Computed values

1. Sr2MgHfS5 (space group Cmc21, No. 36): DFT-r2SCAN avg. Bader vol. (Sr) 18.9 Å^3, avg. Bader vol. (Mg) 6.0 Å^3, avg. Bader vol. (Hf) 12.6 Å^3, avg. Bader vol. (S) 31.3 Å^3
2. YScB4 (space group P6/mmm, No. 191): DFT-r2SCAN avg. Bader vol. (Y) 13.3 Å^3, avg. Bader vol. (Sc) 9.4 Å^3, avg. Bader vol. (B) 10.9 Å^3
3. Ba2CuAu3Sb4 (space group P-4m2, No. 115): r²SCAN+rVV10 avg. Bader vol. (Ba) 26.7 Å^3, avg. Bader vol. (Cu) 17.3 Å^3, avg. Bader vol. (Au) 26.1 Å^3, avg. Bader vol. (Sb) 27.1 Å^3
4. C13H18N2O5 (space group P-1, No. 2): r²SCAN+rVV10 avg. Bader vol. (C) 8.0 Å^3, avg. Bader vol. (H) 5.3 Å^3, avg. Bader vol. (O) 17.0 Å^3, avg. Bader vol. (N) 15.4 Å^3
5. Nb4Fe4Si7 (space group I4/mmm): DFT-r2SCAN avg. Bader vol. (Nb) 14.0 Å^3, avg. Bader vol. (Fe) 11.3 Å^3, avg. Bader vol. (Si) 13.9 Å^3
6. Ti2NbO6 (space group P-31m, No. 162): r²SCAN+U avg. Bader vol. (Ti) 7.2 Å^3, avg. Bader vol. (Nb) 9.1 Å^3, avg. Bader vol. (O) 12.1 Å^3
7. Cu5Au2Zn4 (space group C2/m): DFT-r2SCAN avg. Bader vol. (Cu) 12.2 Å^3, avg. Bader vol. (Au) 19.0 Å^3, avg. Bader vol. (Zn) 12.1 Å^3
8. Ca2HfTaN4 (space group P2/m, No. 10): DFT-r2SCAN avg. Bader vol. (Ca) 11.4 Å^3, avg. Bader vol. (Hf) 10.7 Å^3, avg. Bader vol. (Ta) 10.8 Å^3, avg. Bader vol. (N) 13.9 Å^3
9. Lu2(CN2)3 (space group R-3c, No. 167): DFT-r2SCAN avg. Bader vol. (Lu) 12.8 Å^3, avg. Bader vol. (C) 6.9 Å^3, avg. Bader vol. (N) 19.0 Å^3
10. Hf3FeIr2 (space group Cmmm): DFT-r2SCAN avg. Bader vol. (Hf) 13.0 Å^3, avg. Bader vol. (Fe) 16.5 Å^3, avg. Bader vol. (Ir) 23.1 Å^3
11. TlCuZrSe3 (space group Cmcm): DFT-r2SCAN avg. Bader vol. (Tl) 29.0 Å^3, avg. Bader vol. (Cu) 13.5 Å^3, avg. Bader vol. (Zr) 13.5 Å^3, avg. Bader vol. (Se) 29.6 Å^3
12. CaHAsO4 (space group P2/c, No. 13): DFT-r2SCAN avg. Bader vol. (Ca) 12.8 Å^3, avg. Bader vol. (H) 1.1 Å^3, avg. Bader vol. (As) 7.2 Å^3, avg. Bader vol. (O) 15.4 Å^3
13. Ac2CoFeO6 (space group P4/mmm): r²SCAN+U avg. Bader vol. (Co) 7.1 Å^3, avg. Bader vol. (Fe) 7.0 Å^3, avg. Bader vol. (Ac) 19.5 Å^3, avg. Bader vol. (O) 11.3 Å^3
14. Y5Zn2Al (space group I4/mcm): DFT-r2SCAN avg. Bader vol. (Y) 20.3 Å^3, avg. Bader vol. (Zn) 31.6 Å^3, avg. Bader vol. (Al) 42.0 Å^3
15. MnP-type RuP: DFT-r2SCAN avg. Bader vol. (Ru) 13.8 Å^3, avg. Bader vol. (P) 13.2 Å^3
16. Ba2Pd4Zn3Ga (space group P-4m2): DFT-r2SCAN avg. Bader vol. (Ba) 25.1 Å^3, avg. Bader vol. (Pd) 23.4 Å^3, avg. Bader vol. (Zn) 16.3 Å^3, avg. Bader vol. (Ga) 17.6 Å^3